Calculated properties

Crystal & Space group & Functional & CBM effective mass [m₀] \\
\hline
monoclinic MgNpS$_4$Tl$_2$ & P2/m & r²SCAN+rVV10 & 4.50 \\
tetragonal AgAlSe$_4$Si & I$\bar{4}$ & r²SCAN+rVV10 & 0.28 \\
tetragonal CaCl$_2$H$_2$Yb & P4mm & DFT-r2SCAN & 0.64 \\
monoclinic BiCa$_2$CrO$_6$ & P2$_1$/m & r²SCAN+U & 0.76 \\
trigonal F$_2$O$_6$PtS$_2$ & P$\bar{3}$ & r²SCAN+rVV10 & 39.00 \\
Na2Zn(SeO4)2·2H2O & P-1 & DFT-r2SCAN & 0.51 \\
orthorhombic H$_2$Li$_2$N$_2$Zn & Pbcn & DFT-r2SCAN & 0.34 \\
K4Na2BiP & P-6m2 & r²SCAN+rVV10 & 0.14 \\
Pb5SnS6 & C2/m & r²SCAN+rVV10 & 0.17 \\
Rb2NaLuI6 & Fm-3m & r²SCAN+rVV10 & 1.30 \\
triclinic C$_3$Mn$_2$O$_9$ & P$\bar{1}$ & r²SCAN+U & 2.10 \\
C4H16I4N2O2Pb & P21/c & r²SCAN+rVV10 & 0.38 \\
trigonal Cl$_7$TeZr$_3$ & P3m1 & r²SCAN+rVV10 & 10.00 \\
BaLa2O4 & C2/c & DFT-r2SCAN & 0.59 \\
rhombohedral H$_6$K$_2$S$_6$Sn & R$\bar{3}$ & r²SCAN+rVV10 & 0.66 \\
monoclinic Na$_2$O$_6$TeZn$_2$ & C2/m & DFT-r2SCAN & 0.41 \\
orthorhombic AlFeO$_3$ & - & r²SCAN+U & 15.00 \\
triclinic BaHf$_{15}$O$_{31}$ & P1 & DFT-r2SCAN & 6.70 \\
triclinic Cr$_2$MnO$_8$Rb & P$\bar{1}$ & r²SCAN+U & 11.00 \\
cubic Ba$_2$MnO$_6$Zr & Fm$\bar{3}$m & r²SCAN+U & 1.50 \\
tetragonal Cl$_4$K$_2$Ni & I4/mmm & r²SCAN+U+rVV10 & 2.50 \\
monoclinic C$_{35}$H$_{27}$N$_3$O$_2$ & C2 & r²SCAN+rVV10 & 11.00 \\
orthorhombic CsNpO$_6$W & Imma & DFT-r2SCAN & 1.30 \\
Ag2TiO3 & C2/c & DFT-r2SCAN & 1.10 \\